| Compound | System | Functional | Remark | Result |
|---|---|---|---|---|
| slab model of the monoclinic Hf0.5Zr0.5O2 (001) surface (P21/c, free-standing, 6 cation layers) | Hf and Zr on alternating planes, 2×1 lateral cell, bare faces, 1 Ca_Hf + 1 V_O in each 53 Å² cell, dopants at the film centre | PBEsol on r²SCAN+rVV10 geometries | not checked against measurements; its sign can depend on which middle layer the dopants took | Δ(ΔE_vac) on doping (higher minus lower vacuum-level face of the undoped film) 0.32 eV |
| isolated slab with 6 metal-atom layers built from bulk P42/nmc ZrO2 in the (101) orientation | indexed on a 3.6 × 3.6 × 5.2 Å cell, with 2 H2O taken up on each face, doped with 2 Gd for Zr and 1 O vacancy per 45 Å² cell, dopants in the second cation layer | LDA on r²SCAN+rVV10 geometries | not checked against measurements; includes a lasting rearrangement of the host; sensitive to the arrangement of H | dopant-induced shift in the vacuum-level step ΔE_vac (dopant side minus far side) -0.63 eV |
| isolated slab with 6 metal-atom layers built from bulk P42/nmc HfO2 in the (101) orientation | indexed on a 3.6 × 3.6 × 5.2 Å cell, with 2 H2O taken up on each face, doped with 1 Ti for Hf per 45 Å² cell, dopants in the outermost cation layer at the face with the lower vacuum level before doping | r²SCAN on r²SCAN+rVV10 geometries | not checked against measurements; includes the doped film's leaving its phase; sensitive to the arrangement of H | Δ(ΔE_vac) on doping (higher minus lower vacuum-level face of the undoped film) 1.66 eV |